DFT results

## InGaSb2 in Cm, Cm order with 54% unlike pairs
HSEsol results
remark: doubtful: it includes the strain energy of another functional's geometry
configurational energy relative to the ordered Cm structure containing 58% unlike pairs: 6.178 meV per atom